DFT results

Q: What does HISS give for an O3≡Si• dangling bond near the SiO₂/Si₀.₇₅Ge₀.₂₅(110) interface, with the Si₀.₇₅Ge₀.₂₅ pseudomorphically strained to Si (4.3 Å into the amorphous SiO2 from interface 2, total charge 0, reaction: Si• + H2 → Si-H + H) (remark: one path at one site in one model; the same calculation in HSE06 missed its lab check)?
A: The ETS relative to neutral DB + H₂(g) is 0.58 eV and the reaction energy for infinitely separated reactants and products is 0.20 eV.

Task: estimate the RPBE result for a 2Si+1Ga-backed N dangling-bond trap near Si₃N₄ on polar-face Al₀.₂₅Ga₀.₇₅N (1.1 Å into the amorphous Si3N4 from interface 1, the metal face, (0001), of Al0.25Ga0.75N against Si3N4, total charge 0, reaction: N• + H2 → N-H + H) (remark: one path at one site in one model; the released atom ends up bonded, not free; more than one step, with one saddle converged; not checked against measurements).
Answer: ETS relative to neutral DB + H₂(g) 2.39 eV

Q: What does LC-ωPBE give for an N dangling bond (backed by three Ga) near the interface of Si3N4 on the polar faces of GaN (0.9 Å into the GaN from interface 2, the N face, (000-1), of GaN against Si3N4, total charge 0, reaction: N• + H2 → N-H + H) (remark: one path at one site in one model; the released atom ends up bonded, not free; an end point may not be fully relaxed; more than one step, with one saddle converged; not checked against measurements)?
A: The ETS relative to neutral DB + H₂(g) is 0.51 eV.

Q: What does r2SCAN give for an N dangling bond (backed by three Ga) near the interface of Al2O3 on GaN(0001) (1.1 Å into the GaN from interface 2, the N face, (000-1), of GaN against Al2O3, total charge 0, reaction: among the atoms of N• + H2, a step that breaks N-H and forms N-H) (remark: one path at one site in one model; a more direct path may be much lower; not checked against measurements)?
A: The ETS relative to neutral DB + H₂(g) is 0.80 eV.

Task: estimate the HSE06 result for a Si dangling bond (backed by three C) near the interface of SiO2 on the polar faces of 4H-SiC (model 3) (0.6 Å into the 4H-SiC from interface 1, the Si face, (0001), of 4H-SiC against SiO2, total charge 0, reaction: Si• + H2 → Si-H + H) (remark: one path at one site in one model; the released atom ends up bonded, not free; this method missed its lab check).
Answer: ETS relative to neutral DB + H₂(g) 0.69 eV, energy of the final state with respect to the neutral dangling bond plus free H₂ -1.52 eV and reaction energy for infinitely separated reactants and products 0.66 eV